Calculated properties

Task: estimate the r2SCAN meta-GGA result for W substituting for Al at the coincidence interface of Al-terminated θ-CuAl2(001) with Ti(0001) (one solute atom per 1.08 nm², matched at 3:15 surface cells, rotated by 15°, Ti strained by 0.1% and -3.6%) (remark: not checked against measurements; an idealized interface, with no sites tried inside the Ti; the partner has distorted; the host has moments that may be an artifact; the interface was relaxed in a higher electronic state; the conductor would break within itself first; the fracture surfaces are metastable).
Answer: ΔE$_{seg}$ (substitutional in bulk CuAl$_2$ → Ti fracture surface, negative means binding) 1.52 eV